ScAlO₃ (R3c, rhombohedral) | PBEsol | ΔH_f: -3.34 eV/atom
Ta₅NbN₃ (Cm, monoclinic) | PET-OMAD-S (machine-learned potential) | ΔH_f: -1.08 eV/atom